DFT-PBEsol run on GaB2NP2 [No. 156], with the lattice vectors of GaB2NAs2 finished: theoretical E_gap = 0.5 eV
hybrid DFT (HSE06) run on Si2GeSn [No. 160] finished: theoretical E_gap = 0.5 eV
RS-DDH run on HgGeCl6 [No. 148] finished: theoretical E_gap = 2.7 eV
rVV10 run on TaS2 [R-3m], -0.8% biaxial strain in the (0001) plane finished: theoretical E_gap = 0.0 eV